Calculated properties

Co3RhTe4Br4 in R3m
functional: r2SCAN+rVV10
elastic constant C44: 8.00 GPa
E_mix (ref. CoTeBr and RhTeBr, both R3m): 5.732 meV per atom
ν_VRH: 0.270

CsTlSe2 in I4/mcm
functional: PET-MAD-S 1.6 (machine-learned potential)
elastic constant C44: 9.73 GPa
ω_max(Γ) of the simulation cell: 191.6 cm⁻¹
ν_VRH: 0.255
longitudinal wave speed cL in a polycrystal: 2.485 km s⁻¹
polycrystalline shear wave velocity: 1.426 km s⁻¹
Debye temperature ΘD from the average sound velocity: 144.4 K

HfPt8 in I4/mmm
functional: PET-MAD-S 1.6 (machine-learned potential)
elastic constant C44: 100.8 GPa
ν_VRH: 0.329
longitudinal wave speed cL in a polycrystal: 4.012 km s⁻¹
polycrystalline shear wave velocity: 2.025 km s⁻¹
Debye temperature ΘD from the average sound velocity: 270.0 K

La2YSb2 in P4/mbm
functional: PET-OMAD-S (machine-learned potential)
elastic constant C44: 37.61 GPa
ν_VRH: 0.313
longitudinal wave speed cL in a polycrystal: 3.631 km s⁻¹
polycrystalline shear wave velocity: 1.894 km s⁻¹
Debye temperature ΘD from the average sound velocity: 201.6 K

CsK2Br3 in I4/mmm
functional: PET-OMat-S (machine-learned potential)
elastic constant C44: 4.02 GPa
ν_VRH: 0.280
longitudinal wave speed cL in a polycrystal: 2.611 km s⁻¹
polycrystalline shear wave velocity: 1.444 km s⁻¹
Debye temperature ΘD from the average sound velocity: 137.0 K

TiCu2Al4 in R3m
functional: PET-OMAD-S (machine-learned potential)
elastic constant C44: 45.47 GPa
ν_VRH: 0.318
longitudinal wave speed cL in a polycrystal: 5.815 km s⁻¹
polycrystalline shear wave velocity: 3.002 km s⁻¹
Debye temperature ΘD from the average sound velocity: 408.7 K

Y8C3N in R-3m
functional: MACE-MPA-0 (machine-learned potential)
elastic constant C44: 10.04 GPa
ν_VRH: 0.314

IrCoPtAl in P4mm
functional: PET-OMat-S (machine-learned potential)
elastic constant C44: 107.9 GPa
ν_VRH: 0.296
longitudinal wave speed cL in a polycrystal: 4.762 km s⁻¹
polycrystalline shear wave velocity: 2.565 km s⁻¹
Debye temperature ΘD from the average sound velocity: 356.0 K

GaAl3P3Bi in R3m
functional: PET-OMAD-S (machine-learned potential)
elastic constant C44: 29.75 GPa
ν_VRH: 0.288
longitudinal wave speed cL in a polycrystal: 5.175 km s⁻¹
polycrystalline shear wave velocity: 2.822 km s⁻¹
Debye temperature ΘD from the average sound velocity: 330.6 K

Co4Ga3Ge in P4/mmm
functional: r2SCAN
remark: doubtful
elastic constant C44: 75.69 GPa
ν_VRH: 0.331
longitudinal wave speed cL in a polycrystal: 5.460 km s⁻¹
polycrystalline shear wave velocity: 2.743 km s⁻¹
Debye temperature ΘD from the average sound velocity: 403.4 K

Cd3Hg2STe4 in R3m
functional: PET-OMat-S (machine-learned potential)
elastic constant C44: 12.25 GPa
ν_VRH: 0.330
longitudinal wave speed cL in a polycrystal: 2.976 km s⁻¹
polycrystalline shear wave velocity: 1.499 km s⁻¹
Debye temperature ΘD from the average sound velocity: 153.8 K

Ni3Au2Zn3 in P-4m2
functional: PET-OMat-S (machine-learned potential)
elastic constant C44: 50.17 GPa
ν_VRH: 0.373

Ca2Sc2Sb2P in I4/mmm
functional: MACE-MPA-0 (machine-learned potential)
elastic constant C44: 20.49 GPa
ν_VRH: 0.248
longitudinal wave speed cL in a polycrystal: 4.946 km s⁻¹
polycrystalline shear wave velocity: 2.864 km s⁻¹
Debye temperature ΘD from the average sound velocity: 314.0 K

NiAgCu2 in R3m
functional: MACE-MPA-0 (machine-learned potential)
elastic constant C44: 38.31 GPa
ν_VRH: 0.340
longitudinal wave speed cL in a polycrystal: 4.499 km s⁻¹
polycrystalline shear wave velocity: 2.216 km s⁻¹
Debye temperature ΘD from the average sound velocity: 312.1 K

Cs2AgAuF6 in I4/mmm
functional: PBEsol
elastic constant C44: 9.63 GPa
ν_VRH: 0.327
longitudinal wave speed cL in a polycrystal: 2.823 km s⁻¹
polycrystalline shear wave velocity: 1.432 km s⁻¹
Debye temperature ΘD from the average sound velocity: 180.0 K
directionally averaged hole effective mass (harmonic mean): 0.765 mₑ

Cs2PdH2 in I4/mmm
functional: r2SCAN
elastic constant C44: 1.13 GPa
ν_VRH: 0.345

Sc2NiAl4Ge2 in I4/mmm
functional: PET-OMat-S (machine-learned potential)
elastic constant C44: 44.84 GPa
ν_VRH: 0.259
longitudinal wave speed cL in a polycrystal: 6.094 km s⁻¹
polycrystalline shear wave velocity: 3.478 km s⁻¹
Debye temperature ΘD from the average sound velocity: 445.8 K

Hf3Ru2Ni in P4/mmm
functional: MACE-MPA-0 (machine-learned potential)
elastic constant C44: 53.20 GPa
ν_VRH: 0.336
longitudinal wave speed cL in a polycrystal: 4.324 km s⁻¹
polycrystalline shear wave velocity: 2.147 km s⁻¹
Debye temperature ΘD from the average sound velocity: 280.4 K

Zr5FeZn4 in P4/mmm
functional: PET-OMat-S (machine-learned potential)
elastic constant C44: 24.33 GPa
ν_VRH: 0.385
longitudinal wave speed cL in a polycrystal: 4.529 km s⁻¹
polycrystalline shear wave velocity: 1.962 km s⁻¹
Debye temperature ΘD from the average sound velocity: 251.2 K

Ca2AgInSe4 in I-42m
functional: PBEsol
elastic constant C44: 2.74 GPa
ω_max(Γ) of the simulation cell: 220.7 cm⁻¹
ν_VRH: 0.450
longitudinal wave speed cL in a polycrystal: 3.378 km s⁻¹
polycrystalline shear wave velocity: 1.020 km s⁻¹
Debye temperature ΘD from the average sound velocity: 110.4 K

Pb2SnS2Te in P-3m1
functional: PET-OMat-S (machine-learned potential)
elastic constant C44: 37.29 GPa
ν_VRH: 0.286
longitudinal wave speed cL in a polycrystal: 3.352 km s⁻¹
polycrystalline shear wave velocity: 1.835 km s⁻¹
Debye temperature ΘD from the average sound velocity: 198.6 K

La2PtN2 in Fmmm
functional: SevenNet-l3i5 (machine-learned potential)
elastic constant C44: 21.26 GPa
ν_VRH: 0.349
longitudinal wave speed cL in a polycrystal: 4.197 km s⁻¹
polycrystalline shear wave velocity: 2.020 km s⁻¹
Debye temperature ΘD from the average sound velocity: 256.8 K

Ca3AgGa3Sn2 in P-62m
functional: MACE-MPA-0 (machine-learned potential)
elastic constant C44: 25.79 GPa
ν_VRH: 0.289
longitudinal wave speed cL in a polycrystal: 3.656 km s⁻¹
polycrystalline shear wave velocity: 1.990 km s⁻¹
Debye temperature ΘD from the average sound velocity: 228.4 K

ordered In0.8Al0.2P in I-4m2
functional: PET-OMAD-S (machine-learned potential)
elastic constant C44: 43.57 GPa
ν_VRH: 0.295
hardness (Vickers, empirical estimate): 4.907 GPa
longitudinal wave speed cL in a polycrystal: 5.052 km s⁻¹
polycrystalline shear wave velocity: 2.724 km s⁻¹
Debye temperature ΘD from the average sound velocity: 312.5 K

ordered In0.2Ga0.2Al0.6Sb in R3m
functional: MACE-MPA-0 (machine-learned potential)
elastic constant C44: 19.90 GPa
ν_VRH: 0.294
hardness (Vickers, empirical estimate): 3.469 GPa
longitudinal wave speed cL in a polycrystal: 4.103 km s⁻¹
polycrystalline shear wave velocity: 2.216 km s⁻¹
Debye temperature ΘD from the average sound velocity: 234.3 K

Pt7Ga2Sn in I4/mmm
functional: PET-MAD-S 1.6 (machine-learned potential)
elastic constant C44: 62.28 GPa
ν_VRH: 0.357
longitudinal wave speed cL in a polycrystal: 3.942 km s⁻¹
polycrystalline shear wave velocity: 1.856 km s⁻¹
Debye temperature ΘD from the average sound velocity: 244.9 K

Sc2PdAu in P4/mmm
functional: MACE-MPA-0 (machine-learned potential)
elastic constant C44: 40.42 GPa
ν_VRH: 0.329
longitudinal wave speed cL in a polycrystal: 3.911 km s⁻¹
polycrystalline shear wave velocity: 1.976 km s⁻¹
Debye temperature ΘD from the average sound velocity: 247.3 K

PdNi2Sn in P4/mmm
functional: PET-OMat-S (machine-learned potential)
elastic constant C44: 85.53 GPa
ν_VRH: 0.323

Zr4AuGe in P4/mcc
functional: PET-OMat-S (machine-learned potential)
elastic constant C44: 51.64 GPa
ν_VRH: 0.360
longitudinal wave speed cL in a polycrystal: 4.309 km s⁻¹
polycrystalline shear wave velocity: 2.012 km s⁻¹
Debye temperature ΘD from the average sound velocity: 245.3 K

Au2Ag3 in R-3m
functional: PET-MAD-S 1.6 (machine-learned potential)
elastic constant C44: 24.14 GPa
ν_VRH: 0.381
longitudinal wave speed cL in a polycrystal: 3.242 km s⁻¹
polycrystalline shear wave velocity: 1.422 km s⁻¹
Debye temperature ΘD from the average sound velocity: 184.0 K

ordered Ta2W2.5Mo0.5 in P4/mmm
functional: PET-MAD-S 1.6 (machine-learned potential)
elastic constant C44: 74.23 GPa
ν_VRH: 0.337
longitudinal wave speed cL in a polycrystal: 4.054 km s⁻¹
polycrystalline shear wave velocity: 2.011 km s⁻¹
Debye temperature ΘD from the average sound velocity: 263.3 K

NbV5 in P-3m1
functional: PET-OMat-S (machine-learned potential)
elastic constant C44: 31.69 GPa
ν_VRH: 0.458
longitudinal wave speed cL in a polycrystal: 5.187 km s⁻¹
polycrystalline shear wave velocity: 1.451 km s⁻¹
Debye temperature ΘD from the average sound velocity: 203.0 K